First-principles data

According to DFT-r2SCAN, tetragonal Y2RhPd3Ga4 (P-4m2) has a partial DOS of Y 4d states at EF per eV and Y atom of 0.87, a partial DOS of Rh 4d states at EF per eV and Rh atom of 0.38, a partial DOS of Pd 4d states at EF per eV and Pd atom of 0.24, a partial DOS of Ga 4s states at EF per eV and Ga atom of 0.048 and a partial DOS of Ga 4p states at EF per eV and Ga atom of 0.57.
At the DFT-r2SCAN level, monoclinic HfAg5 (C2/m) shows a partial DOS of Hf 5d states at EF per eV and Hf atom of 1.43 and a partial DOS of Ag 4d states at EF per eV and Ag atom of 0.060.
At the DFT-r2SCAN level, cubic Nb3Al2C (P4132) shows a partial DOS of Nb 4d states at EF per eV and Nb atom of 0.47, a partial DOS of Al 3p states at EF per eV and Al atom of 0.083 and a partial DOS of C 2p states at EF per eV and C atom of 0.063.
According to DFT-r2SCAN, tetragonal LaAu2InGe (P4/nmm) has a partial DOS of Ge 4p states at EF per eV and Ge atom of 0.33.
At the r2SCAN+rVV10 level, NbSiTe (P4/nmm) shows a partial DOS of Nb 4d states at EF per eV and Nb atom of 0.99, a partial DOS of Si 3p states at EF per eV and Si atom of 0.064, a partial DOS of Te 5s states at EF per eV and Te atom of 0.012 and a partial DOS of Te 5p states at EF per eV and Te atom of 0.15.
At the DFT-r2SCAN level, Co2Ni4Zn (C2/m) shows a partial DOS of Co 3d states at EF per eV and Co atom of 0.76, a partial DOS of Ni 3d states at EF per eV and Ni atom of 0.84 and a partial DOS of Zn 3d states at EF per eV and Zn atom of 0.019.
According to DFT-r2SCAN, monoclinic CuAuSb4 (P21/c) has a partial DOS of Cu 3d states at EF per eV and Cu atom of 0.16, a partial DOS of Au 5d states at EF per eV and Au atom of 0.11, a partial DOS of Sb 5s states at EF per eV and Sb atom of 0.055 and a partial DOS of Sb 5p states at EF per eV and Sb atom of 0.42.
According to r2SCAN+U, Fe2(PO4)3 (R-3c) has a partial DOS of Fe 3d states at EF per eV and Fe atom of 0.021, a partial DOS of P 3p states at EF per eV and P atom of 0.003 and a partial DOS of O 2p states at EF per eV and O atom of 0.24.